Computed values

InMgSc in P6_3/mmc was studied in r²SCAN, where its size of the Mg NMR quadrupolar coupling CQ equals 6.53 MHz, its highest nuclear quadrupole resonance frequency of magnesium equals 1.96 MHz, its indium electric field gradient (Vzz) equals 7.14 ×10²¹ V/m², its quadrupole asymmetry parameter for indium equals 0.00, its size of the In NMR quadrupolar coupling CQ equals 133 MHz and its highest nuclear quadrupole resonance frequency of indium equals 22.2 MHz.
Within r2SCAN+U+rVV10 shifted to the HSE06 gap, FeBAs2O6 in C2/c is found to have a refractive index along a* (λ = 589 nm) of 1.91, a RI at 589 nm (along b) of 2.05 and a refractive index for 589 nm light polarised parallel to the c-axis of 2.13.
C14H19NO in P2_1 was studied in r2SCAN+rVV10, where its electron effective mass me* along the a direction equals 2.5 m_e.
Within r²SCAN, Pt2Pd2Ni in R-3m is found to have a ħω_p (intraband, unscreened) of 6.59 eV, a minimum unscreened plasma energy over polarizations of 4.08 eV, a negative of the ratio of the real to the imaginary part of the permittivity at 633 nm of 0.78, an absorptance averaged over the solar spectrum in the opaque limit of 26 %, a fraction of daylight transmitted by a 10-nm-thick film of 21 % and a spectral width of the hyperbolic regime of 0.00 eV.
Within r2SCAN+rVV10, SrCuBr3 in Pna21 is found to have an E_above_hull of 39 meV atom⁻¹, a cohesive energy (E_coh) of 3.66 eV per atom and a ρ_calc of 4.71 g/cc.
Within r²SCAN, Sc3Pd3In2Sn in Amm2 is found to have a lightness in the CIE L*a*b* color space of 79, an a* coordinate in CIELAB color space of -1, a yellowness (b*) of 8 and a C* (CIELAB color) of 8.
Cu6HfSc5 in Cmmm was studied in r²SCAN, where its cell volume per atom equals 16.9 Å³ per atom.
C8H8N2O3 in P-1 was studied in r2SCAN+rVV10, where its G-modulus equals 6.9 GPa, its Young's modulus equals 18.2 GPa, its Poisson's ratio equals 0.32, its ρ_calc equals 1.57 g/cc, its modulus of hydrostatic compression equals 13.4 GPa and its universal anisotropy index A^U equals 6.6.
Within r2SCAN+rVV10, AgP2Se6 in C2/c is found to have a theoretical band gap Eg of 0.00 eV.
Within r2SCAN+U, CoLi2GeO4 in Pc is found to have an electron DOS mass mde of 0.47 m_e, an effective density of states in the conduction band at room temperature of 8.2e+18 cm⁻³, an energy separation to the next conduction band of the same spin of 0.81 eV, a hole effective mass mp* of 39 m_e, a valence-band density-of-states effective mass of 16 m_e and a Nv at room temperature of 1.7e+21 cm⁻³.
Ga2Ta3C in P4_132 was studied in r²SCAN, where its first-neighbor distance r(Ta–C) equals 2.20 Å and its Ga–Ga nearest-neighbor distance equals 2.61 Å.
Ga4CuRh3 in I4/mmm was studied in r²SCAN, where its number of 4d electrons per rhodium atom in filled states equals 8.4, its band center ε_4d − EF of occupied Rh states equals -3.03 eV, its number of 3d electrons per copper atom in filled states equals 9.7, its band center ε_3d − EF of occupied Cu states equals -3.66 eV, its number of 4s electrons per gallium atom in filled states equals 1.0 and its band center ε_4s − EF of occupied Ga states equals -7.95 eV.
Within r2SCAN shifted to the HSE06 gap, MnGd2N3 in Immm is found to have a refractive index along the a axis at 589 nm of 4.00, a RI at 589 nm (along b) of 3.53 and a refractive index for 589 nm light polarised parallel to the c-axis of 3.05.
Within r²SCAN, Ba2Ge in Pnma is found to have a first-neighbor distance r(Ba–Ge) of 3.33 Å.
Within r²SCAN, MnNaO4 in P2_1/c is found to have a first-neighbor distance r(Mn–O) of 1.59 Å and a first-neighbor distance r(Na–O) of 2.34 Å.
Within r²SCAN, CuIrFe2 in Cmmm is found to have an unsigned on-site spin magnetic moment (Fe, w/ SOC) of 3.13 Bohr magnetons.